Calculated properties

[HSE] Co2ZrSi2 in I4/mmm, Ag_Zr, 1 in 5: DOS near EF (about ±0.4 eV) = 0.286 states/eV per atom
[rVV10] Bi3SbGa2Te9 in Cm, ultrathin sheet, 1 layer: CBM depth below vacuum = 4.9 eV
[r²SCAN] RbLiCl2(100) surface in Cmcm, 8.2 Å film: CBM depth below vacuum = 1.3 eV
[r2SCAN+SOC] Mg3Y3AuAgCu in P3: DOS near EF (about ±0.4 eV) = 0.738 states/eV per atom
[rSCAN] SrAuAl4Ge2 in R-3m: DOS near EF (about ±0.4 eV) = 0.181 states/eV per atom
[ωB97X] HfSn2SiO8 in Immm, neutral Va_O (next to 1 Si and 2 Sn), 24-atom cell: calculated largest gap near EF = 7.096 eV, calculated E_LUMO − E_HOMO = 7.096 eV
[PET-OMat-S (machine-learned potential)] Sc2InGa2N5 in C2/m: lowest zone-center optical phonon frequency (negative if imaginary) = -125.7 cm⁻¹
[HSE03] Cd4ZnS3Se2(010) surface in Cm, 4.1 Å film: calculated lowest direct bandgap = 2.890 eV
[r²SCAN] La2PdGa(110) surface in P4/mmm, 5.1 Å film: surface formation energy = 0.8 J/m2
[r²SCAN] TiRh2Al3 in P4/mmm: a = 2.946 angstrom, length of lattice vector c = 9.808 angstrom, density = 6.527 g/cc, average distance from each atom to its closest neighbor = 2.610 angstrom, closest atom–atom distance = 2.568 angstrom
[r²SCAN] Ag2In2GeSe6 in Cc, Al_Ge, 1 in 4: energy of substitution = -0.9 eV
[r2SCAN+D3(BJ)] In5Ga3TeSe7 in P3m1, Al substituting for In (site 5 of 5), 1 in 15: a = 3.941 angstrom, length of lattice vector c = 33.54 angstrom, mean dopant-site bond length (CN = 4) = 2.490 angstrom, atomic volume change ΔΩ/Ω0 = -0.718 %
[GGA-PBEsol] HfZrCN in P3m1, neutral Va_C (site 2 of 3), 36-atom cell, from the pure elements: E_form = 1.7 eV
[HSE12s] V2CuGa in P21/m (remark: doubtful): calculated band gap Eg = 0.0 eV
[HSEsol] Cs2AuCdO in P-1, neutral Au_Cd, 30-atom cell: DOS near EF (about ±0.4 eV) = 0.115 states/eV per atom
[PBEsol+DMFT] angelellite (Fe4As2O11) (remark: not the ground state): long-time d-shell moment in the paramagnet (maximum over sites) = 4.724 Bohr magnetons, max. instantaneous d moment = 4.750 Bohr magnetons
[HSE] MgCd2Zn2S5(010) surface in Cm, 7.9 Å film: calculated lowest direct bandgap = 3.294 eV
[WC] VNi2Zn in Cmmm: DOS near EF (about ±0.4 eV) = 0.722 states/eV per atom
[r²SCAN] GeP in R3m, sheet, 4 layers (remark: doubtful): CBM depth below vacuum = 4.6 eV
[GGA-PBEsol] Ca4Al6O13 in I-43m, Cu substituting for Ca, 1 in 8: total magnetic moment per cell = 1 Bohr magnetons, largest single-site spin moment (m_max) = 0.631 Bohr magnetons
[HSE] RuFeP4 in P2/m, neutral Ru_Fe, 24-atom cell, from the pure elements (remark: doubtful: it includes the strain energy of another functional's geometry): E_form = -1.8 eV
[optB88-vdW] MgPd7Te2 in I4/mmm, neutral Pd_i, 30-atom cell: DOS near EF (about ±0.4 eV) = 0.490 states/eV per atom
[r2SCAN+SOC] Sr4Pd5Zn3 in P-6m2, In substituting for Zn (site 2 of 2), 1 in 9 (remark: doubtful: it includes the strain energy of another functional's geometry): energy of substitution = -0.1 eV
[GGA-PBEsol] Pd2Ni, (001)-oriented slab, about 12 Å thick ({110} on the underlying cubic axes), with Rh for the outermost Pd: work function Φ = 4.6 eV
[AM05] VWSn(101) surface in I4/mmm, 6.2 Å film: work function Φ = 3.4 eV
[r²SCAN] Y2Pt4Ge3Si in P-4m2, neutral Va_Ge (4-fold site), 30-atom cell: avg. 1NN radial relaxation around the defect (+ outward, − inward) = -0.150 angstrom, largest displacement of a host atom = 0.151 angstrom
[r²SCAN] calcium pyrovanadate (Ca2V2O7) in C2/m, (110) facet, 5.6 Å film: CBM depth below vacuum = 3.5 eV
[r²SCAN] CrAl12 in Im-3: V/N = 16 Å³/atom
[r²SCAN] PtCuZn3Sn2 in P6_3/mmc, Bi_Sn, 1 in 12: energy of substitution = 0.7 eV
[GFN1-xTB (tight binding)] Zr3TaSe8, sheet: DOS near EF (about ±0.4 eV) = 0.577 states/eV per atom
[HSE] dicobalt germanide (Co2Ge), (100)-oriented slab, about 7 Å thick, with Pt for the outermost Co: magnetic moment = 0.8 μ_B/atom
[GGA-PBEsol] yttrium scandate (YScO3) in R3, neutral Va_O (site 1 of 2), 30-atom cell, from the pure elements: E_form = 6.6 eV